DFT results

[PBEsol] BiCdNa (space group Pnma): net magnetization = 0.0 Bohr magnetons per atom
[r2SCAN] (010) TlCu2Sm2 surface (space group Cmmm) (remark: on the Sm side of (010), O next to Sm, H to Cu and Sm): final-state energy for H2O dissociation onto adjacent sites (r2SCAN) = -2.86 eV
[r2SCAN+rVV10] Ga3Ni2 (space group P-3m1): mass density = 8.07 g cm⁻³, cohesive energy of the solid = 4.22 eV per atom, density of states at the Fermi energy = 0.258 per eV per atom
[r2SCAN+rVV10] CdAg2GeS4 (space group Pna2_1): formation energy = -0.4 eV per atom
[r2SCAN with the RPA's correction] Pt5Ba (space group P6/mmm): average vacancy-set energy with RPA correction = 1.42 eV
[r2SCAN] NaB6 (space group Pm-3m), (100) surface: WF = 2.7 eV
[r2SCAN] CuPt-ordered GaAlAs2 (space group R3m): bulk modulus K = 75 GPa
[r2SCAN] (110) Bi2P4O13 surface (space group C2/c): E_surf = 0.3 J m-2
[LDA] Cu2Ti (space group Cmcm), compare: mixture: DFT-LDA atomic volume = 12.39 A^3/atom, E_form calculated within the LDA = -0.128 eV per atom, maximum local magnetic moment (LDA) = 0.00 μ_B
[r2SCAN+rVV10] TiGe (space group Pnma), (211) surface: E_surf = 1.6 J m-2
[r2SCAN] alpha-Ga4GeO8 (remark: no self-trapped carrier was found): self-trapping energy E_ST for electrons = 0.00 eV, small electron polaron binding energy on a metal or metalloid site = 0.00 eV
[r2SCAN] IrTiZr (space group P4/nmm): bulk modulus K = 170 GPa
[r2SCAN] TlRuSc2 (space group P4/mmm): net magnetization = 0.0 Bohr magnetons per atom
[r2SCAN] CuBa2O4 (space group I4/mmm): net magnetization = 0.0 Bohr magnetons per atom
[r2SCAN] AgHg2InTe4 (space group I-42m): mass density = 6.77 g cm⁻³, formation energy with respect to competing phases = 0 meV atom⁻¹, cohesive energy of the solid = 2.20 eV per atom
[r2SCAN] ScZr3N4 (space group Pm-3m), interstitial Li: interstitial lithium binding energy = -4.16 eV, insertion voltage for a single Li atom = -4.16 V, effective volume of one added lithium atom = 7.7 Å^3, change in the cell's net magnetic moment due to a single lithium interstitial = 0.00 μ_B